Calculated properties

Calculations on the CdCu₂SiS₂Se₂(110) surface (Fmm2) (5.5 Å thick) with PBEsol yield a surface formation energy of 0.47 J/m2.
Calculations on a (112̄0) surface slab of ZnRh₂Sr (about 11 Å thick, orientation given in the ordered crystal's axes, with ruthenium in place of the outermost rhodium) with LDA yield a WF of 3.48 eV.
With r²SCAN+SOC, we obtain for Sn on the Bi site in BiCoLa₃ (I4/mcm) (on 1 of 6 sublattice sites) a substitution energy E_sub of 0.18 eV.
With r²SCAN+SOC, we obtain for neutral C at an interstitial site in Au₂Pt₃ (P3̄m1) (35-atom cell, Au-rich growth conditions) (remark: doubtful) a formation enthalpy of 1.04 eV.
With r²SCAN, we obtain for the Ni₄Mg₂C(001) surface (I4₁/amd) (16.8 Å thick) a surface formation energy of 1.48 J/m2.
With PBEsol, we obtain for the (100) surface of Ba2As (I4/mmm) (9.8 Å film) a mean nearest-neighbor separation of 3.259 Å, a film thickness measured between the outermost atomic centers of 9.153 Å and a separation of the closest pair of atoms of 3.155 Å.
Calculations on NiZn13 (C2/m) with PET-OMat-S (machine-learned potential) yield a softest optical mode frequency at q = 0 (negative if unstable) of 44.46 cm⁻¹.
With HSE06, we obtain for Cu₃Na₂Ge₄O₁₂ (P1̄) (remark: not the ground state) a highest spin moment of any atom of 0.758 μB.
Calculations on the Ni₅Ta(100) surface (C2/m) (7.6 Å thick) with PBEsol yield a surface formation energy of 2.72 J/m2.
With PET-OMat-S (machine-learned potential), we obtain for a neutral vacant Al site in AlMn₃B₄ (Pmmm) (32-atom supercell, elemental reference states) a formation enthalpy of 2.19 eV.
Calculations on Sc on the Ti site in Sn₂TiS₂Se₄ (P3̄m1) (on 1 of 4 sublattice sites) with r²SCAN+D3(BJ) yield a lattice parameter a of 3.708 Å, a length of lattice vector c of 18.09 Å, an average nearest-neighbor distance at the 6-coordinate dopant site of 2.669 Å and an atomic volume change ΔΩ/Ω0 of 0.284 %.
With HSE06+D3, we obtain for AlSeCl (P3m1) a volume of 26.7 Å³/atom.